When Si_i in β-silicon nitride (q = +3, S = 1/2, approximate Cs symmetry) is calculated with DD-PBE0 on HSE06 geometries, the sum of N atomic spin populations is 0.42 electrons and the sum of Si atomic spin populations is 0.58 electrons.

When N on O's site in cubic Y2O3 (space group Ia-3) (charge +2, spin 1/2, about C1 symmetry) is calculated with PBEsol on HSE06 geometries, the sum of N atomic spin populations is 0.65 electrons, the sum of O atomic spin populations is 0.31 electrons and the sum of Y atomic spin populations is 0.05 electrons.

When the (O_N–V_Si) defect complex in sinoite (disilicon dinitride oxide) (q = -2, S = 1/2, approximately C1 symmetry) is calculated with PBEsol on HSE06 geometries, the sum of N atomic spin populations is 0.93 electrons, the sum of O atomic spin populations is 0.02 electrons and the sum of Si atomic spin populations is 0.05 electrons.

We ran PBEsol on HSE06 geometries on N on O's site next to a vacancy of O in rutile SnO2 (space group P42/mnm) (charge +2, spin 1/2, about C2v symmetry) and found that its sum of N atomic spin populations is 0.84 electrons, its sum of O atomic spin populations is 0.19 electrons and its sum of Sn atomic spin populations is -0.03 electrons.

When N_i in baddeleyite (zirconium dioxide) (q = 0, S = 1/2, approximately C1 symmetry) is calculated with DD-PBE0 on HSE06 geometries (remark: this charge is never the stable one), the sum of N atomic spin populations is 0.69 electrons, the sum of O atomic spin populations is 0.32 electrons and the sum of Zr atomic spin populations is -0.01 electrons.

When N on O's site next to N on O's site in wurtzite ZnO (space group P63mc) (charge -1, spin 1/2, about Cs symmetry) is calculated with HSE, the sum of N atomic spin populations is 0.80 electrons, the sum of O atomic spin populations is 0.07 electrons and the sum of Zn atomic spin populations is 0.13 electrons.

We ran DD-PBE0 on HSE06 geometries on interstitial N next to interstitial O in diamond cubic Si (space group Fd-3m) (charge 0, spin 1/2, about Cs symmetry) (remark: this charge is never the stable one) and found that its sum of N atomic spin populations is 0.02 electrons, its sum of O atomic spin populations is 0.01 electrons and its sum of Si atomic spin populations is 0.97 electrons.

When N on O's site next to N on O's site in α-quartz SiO2 (space group P3221) (charge -1, spin 1/2, about C1 symmetry) is calculated with DD-PBE0 on HSE06 geometries (remark: HSE06, which gave the structure, may spread the hole too far), the sum of N atomic spin populations is 0.97 electrons, the sum of O atomic spin populations is 0.03 electrons and the sum of Si atomic spin populations is -0.01 electrons.